Calculated properties

crystal, case, method, remark, result
Hf(NMe2)4 adsorbed on bare Mo(110), "coverage 0.89 per nm², intact", r2SCAN+rVV10, -, shortest bond from adsorbate Hf to surface Mo 2.95 Å; shortest bond from adsorbate N to surface Mo 2.30 Å; largest change in Hf-N bond length on adsorption 0.143 Å; largest change in C-N bond length on adsorption 0.026 Å; largest change in C-H bond length on adsorption 0.023 Å
Hf(NEt2)4 adsorbed on bare β-Mo2N(001), "coverage 0.69 per nm², intact", r2SCAN+rVV10, "the surface is metastable, as it has a lower form", shortest bond from adsorbate Hf to surface Mo 2.96 Å; shortest bond from adsorbate N to surface Mo 2.29 Å; shortest bond from adsorbate Hf to surface N 2.22 Å; shortest bond from adsorbate H to surface Mo 2.12 Å; largest change in Hf-N bond length on adsorption 0.290 Å; largest change in C-N bond length on adsorption 0.037 Å